With SevenNet-l3i5 (machine-learned potential), we obtain for cadmium metastannate [C2/m] (remark: without LO-TO splitting) a top optical phonon of 618 cm-1.
With GGA-PBEsol, we obtain for W substituting for Al in alpha-Al2O3 [R-3c] (1 in 16) (remark: doubtful: it includes the strain energy of another functional's geometry) a substitution energy of 6.76 eV.